Calculated properties

1. tetragonal MnFe2Pt (I4/mmm): PBEsol+DMFT (remark: not the ground state) largest lasting magnetic moment of any d shell in the paramagnetic regime 3.277 μB, largest equal-time local magnetic moment of any d shell 3.511 μB